DFT results

adsorbed BH$_3$ on Rh(111) bearing 1.3 preadsorbed 1,1,1,5,5,5-hexafluoroacetylacetonate (hfac) groups per nm², 1.57 nm² cell, hfac: hexafluoroacetylacetonate by optB88-vdW//rev-vdW-DF2 (remark: the same calculation in rev-vdW-DF2 missed its lab check on clean surfaces; the clean surface's cell may differ in width) → adsorption energy difference from the bare surface (positive if weaker) -0.06 eV
SiH$_4$ adsorbed on the CH$_3$-precovered Si-terminated TaSi$_2$(10$\bar{1}$2) surface (7.9 CH$_3$/nm²), 1.53 nm² cell by rev-vdW-DF2 (remark: this method missed its lab check on clean surfaces; the surface itself rearranges; the layer rearranges into a higher form than its reference, and a lower one may exist; it may split as it lands; an adsorbed state may be short-lived; the layer has a lower arrangement that the search missed) → adsorption energy difference from the bare surface (positive if weaker) 0.00 eV
SiHI$_2$ adsorbed on Ni/Si-terminated NiSi(111) precovered with 1.9 Me-amd per nm², 1.54 nm² cell, Me-amd: N,N'-dimethylacetamidinate by r2SCAN+rVV10//rev-vdW-DF2 (remark: the same calculation in rev-vdW-DF2 missed its lab check on clean surfaces; the layer rearranges into a higher form than its reference, and a lower one may exist; an adsorbed state may be short-lived; the search may have missed a lower arrangement of the layer; the clean surface's cell may differ in width) → adsorption energy difference from the bare surface (positive if weaker) 0.19 eV
RuO$_4$* on H-precovered Ru(10$\bar{1}$5), 14.8 H nm⁻², 1.35 nm² cell by r2SCAN+rVV10//rev-vdW-DF2 (remark: the same calculation in rev-vdW-DF2 missed its lab check on clean surfaces; the layer rearranges into a higher form than its reference, and a lower one may exist; it may split as it lands; the layer has a lower arrangement that the search missed) → adsorption energy difference from the bare surface (positive if weaker) 1.96 eV
CH$_2$OH adsorbate on Mo(110) precovered with ethylcyclopentadienyl at an areal density of 2.3 nm⁻², 1.75 nm² cell by optB88-vdW//rev-vdW-DF2 (remark: the same calculation in rev-vdW-DF2 missed its lab check on clean surfaces; the clean surface's cell may differ in width) → adsorption energy difference from the bare surface (positive if weaker) 0.32 eV
atomic Cl adsorbed on Si-terminated tetragonal MoSi2(112) precovered with 1.8 C6H6 per nm², 1.65 nm² cell by RPBE//rev-vdW-DF2 (remark: the same calculation in rev-vdW-DF2 missed its lab check on clean surfaces; an adsorbed state may be short-lived; the clean surface's cell may differ in width) → adsorption energy difference from the bare surface (positive if weaker) 0.17 eV
Si$_2$H$_6$ adsorbed on (112)-oriented, Si-terminated tetragonal WSi$_2$ after prior adsorption of 12.9 O atoms/nm², 1.24 nm² cell by optB88-vdW//rev-vdW-DF2 (remark: the same calculation in rev-vdW-DF2 missed its lab check on clean surfaces; the surface itself rearranges; may include a further rebuilding of the surface; it binds differently on the clean surface) → adsorption energy difference from the bare surface (positive if weaker) -0.28 eV
SiH3SiH2SiH2 adsorbed on Ni-terminated δ-Ni2Si(100) (axes b < a < c) precovered with 22.9 Ni per nm², 1.05 nm² cell by r2SCAN+rVV10//rev-vdW-DF2 (remark: the same calculation in rev-vdW-DF2 missed its lab check on clean surfaces; may include the slab's own magnetism; an adsorbate has partly split) → adsorption energy difference from the bare surface (positive if weaker) 1.31 eV
Co(CH3N(CH2)CH2CH2N(CH3)CH3) adsorbed on Al/Co-terminated CoAl(110) precovered with 2.2 I per nm², 0.91 nm² cell by r2SCAN+rVV10//rev-vdW-DF2 (remark: the same calculation in rev-vdW-DF2 missed its lab check on clean surfaces; the energy of spin polarization is rev-vdW-DF2's; the slab's lower magnetic state isn't used) → adsorption energy difference from the bare surface (positive if weaker) -0.06 eV
SiH2I2 adsorbed on Si-terminated CoSi2(111) precovered with 2.7 Me-amd per nm², 1.49 nm² cell, Me-amd: N,N'-dimethylacetamidinate by optB88-vdW//rev-vdW-DF2 (remark: the same calculation in rev-vdW-DF2 missed its lab check on clean surfaces; the layer has a lower arrangement that the search missed; the clean surface's cell may differ in width) → adsorption energy difference from the bare surface (positive if weaker) -0.25 eV
Al(CH$_3$)$_2$ adsorbed on (111)-oriented, Al/Sc-terminated Al$_3$Sc after prior adsorption of 8.6 Cl atoms per nm², 1.16 nm² cell by rev-vdW-DF2 (remark: this method missed its lab check on clean surfaces; the layer rearranges into a higher form than its reference, and a lower one may exist; it binds differently on the clean surface) → adsorption energy difference from the bare surface (positive if weaker) 0.18 eV
Al(CH3)3 adsorbed on Al-terminated γ-TiAl(110) precovered with 3.7 CH3CH(CH3)O per nm², 1.37 nm² cell by rev-vdW-DF2 (remark: this method missed its lab check on clean surfaces; an adsorbed state may be short-lived; it may split as it lands; the search may have missed a lower arrangement of the layer; it binds differently on the clean surface) → adsorption energy difference from the bare surface (positive if weaker) 0.61 eV
Ti(CH$_3$)Cl$_3$ adsorbed on the CH$_3$-precovered Al-terminated Al$_3$Ti(110) surface (7.1 CH$_3$/nm²), 1.4 nm² cell by RPBE//rev-vdW-DF2 (remark: the same calculation in rev-vdW-DF2 missed its lab check on clean surfaces; an adsorbed state may be short-lived; the layer has a lower arrangement that the search missed; the search may have missed a lower arrangement of the layer; the layer is metastable; it binds differently on the clean surface) → adsorption energy difference from the bare surface (positive if weaker) 1.12 eV
Ir(MeCp)(chd) adsorbed on Ir(211) precovered with 1.6 (MeCp) per nm², 1.82 nm² cell, chd: 1,3-cyclohexadiene by r2SCAN+rVV10//rev-vdW-DF2 (remark: the same calculation in rev-vdW-DF2 missed its lab check on clean surfaces; an adsorbate's ring lies on the surface, and has nearly left its metal; an adsorbed state may be short-lived) → adsorption energy difference from the bare surface (positive if weaker) 1.76 eV
Al(CH$_3$)$_2$Cl adsorbed on the CH$_3$-precovered Al-terminated Al$_3$Ta(110) surface (8.6 CH$_3$/nm²), 1.4 nm² cell by rev-vdW-DF2 (remark: this method missed its lab check on clean surfaces; the layer has a lower arrangement that the search missed; it binds differently on the clean surface) → adsorption energy difference from the bare surface (positive if weaker) 0.96 eV
SiH$_3$SiHSiH$_3$ adsorbed on Si-terminated IrSi(011) (axes b < a < c) precovered with 7.6 Si per nm², 1.57 nm² cell by r2SCAN+rVV10//rev-vdW-DF2 (remark: the same calculation in rev-vdW-DF2 missed its lab check on clean surfaces; an adsorbate has partly split; an adsorbed state may be short-lived) → adsorption energy difference from the bare surface (positive if weaker) 1.32 eV
SiH3CH3 adsorbed on Ru/Si-terminated CsCl-type RuSi(110) precovered with 8.2 CH3 per nm², 0.97 nm² cell by optB88-vdW//rev-vdW-DF2 (remark: the same calculation in rev-vdW-DF2 missed its lab check on clean surfaces; the surface itself rearranges; the layer rearranges into a higher form than its reference, and a lower one may exist; it may split as it lands) → adsorption energy difference from the bare surface (positive if weaker) 1.16 eV
Ti(CH3)Cl3 adsorbed on Si-terminated C54-TiSi2(111) precovered with 5.9 I per nm², 1.36 nm² cell by rev-vdW-DF2 (remark: this method missed its lab check on clean surfaces; an adsorbed state may be short-lived; the layer has a lower arrangement that the search missed; it binds differently on the clean surface) → adsorption energy difference from the bare surface (positive if weaker) 0.64 eV
Al(N(CH3)2)3 adsorbed on Al-terminated θ-CuAl2(001) precovered with 8.2 Cl per nm², 1.83 nm² cell by r2SCAN+rVV10//rev-vdW-DF2 (remark: the same calculation in rev-vdW-DF2 missed its lab check on clean surfaces; the surface itself rearranges; it binds differently on the clean surface) → adsorption energy difference from the bare surface (positive if weaker) 2.21 eV
Rh(CH2CHCH2)(CO)2 adsorbed on Al/Rh-terminated RhAl(110) precovered with 15.8 Al per nm², 1.01 nm² cell by r2SCAN+rVV10//rev-vdW-DF2 (remark: the same calculation in rev-vdW-DF2 missed its lab check on clean surfaces; the surface itself rearranges; it binds differently on the clean surface) → adsorption energy difference from the bare surface (positive if weaker) 1.42 eV
SiH$_2$I adsorbed on a Co/Si-terminated CoSi(100) slab already carrying 1.3 iPr-amd per nm², 1.56 nm² cell, iPr-amd: N,N'-diisopropylacetamidinate by rev-vdW-DF2 (remark: this method missed its lab check on clean surfaces; the clean surface's cell may differ in width) → adsorption energy difference from the bare surface (positive if weaker) -0.10 eV
SiH4 adsorbed on Si-terminated MnP-type RhSi(011) (axes b < a < c) precovered with 4.4 CH2CHCH2 per nm², 1.58 nm² cell by r2SCAN+rVV10//rev-vdW-DF2 (remark: the same calculation in rev-vdW-DF2 missed its lab check on clean surfaces; it binds differently on the clean surface) → adsorption energy difference from the bare surface (positive if weaker) 0.26 eV
Ni(dmap)2 adsorbed on Al/Ni-terminated NiAl(110) precovered with 21.9 Ni per nm², 1.64 nm² cell, dmap: 1-dimethylamino-2-propoxide by rev-vdW-DF2 (remark: this method missed its lab check on clean surfaces; it binds differently on the clean surface) → adsorption energy difference from the bare surface (positive if weaker) -0.75 eV